DFT results

| crystal | case | functional | remark | infrared intensity (per cell, summed over both in-plane directions) [km/mol] |
|---|---|---|---|---|
| amorphous SiO2 with 4.1 Si-CH3 per nm² | band of the antisymmetric deformation of CH3 bonded to Si (12 modes per cell), 1.5 nm² cell | DFT (PBEsol) | not checked against measurements; one small patch, and a learned potential made the glass; rough, from few k-points | 43 |
| Si(110) covered with hydrogen except at the reacting site | band of the Si-Si stretch of SiH3 bonded to Si (mixed with the motion of the slab's own bonds; Si-Si stretch of SiH2 bonded to two Si; one mode per cell) at the reacting site after the step Si2H6(g) → Si2H5* + H* (at two bonded surface atoms (bare Si and bare Si)), A_cell = 1.3 nm² | DFT (PBEsol) | not checked against measurements; the product may have lower forms; less sure, as it couples to atoms that were held; rough, from few k-points | 6.6 |